First-principles data

monoclinic LuCl3 [C2/m] | r²SCAN+rVV10 | electron effective mass along the b axis 0.90 m₀ | electron effective mass along a direction 11° from [101] 1.1 m₀ | electron effective mass along a direction 14° from [10−1] 1.9 m₀